Task: estimate the DFT (r2SCAN) result for MgPt2In3 [Pmc2_1, #26].
Answer: interband ε2 (3 eV) 13 and interband ε2 (5 eV) 5.5

Task: estimate the hybrid DFT (HSE06) result for YSnOS2 [P4/nmm, #129].
Answer: theoretical band gap 0.0 eV